Simulation summary

When intact adsorbed HI on bare TiN(100) surface (coverage 0.86 per nm²) is calculated with r2SCAN on r2SCAN+rVV10 geometries (remark: at best metastable, as a reacted form is lower), the work function of the adsorbate-covered surface is 2.62 eV.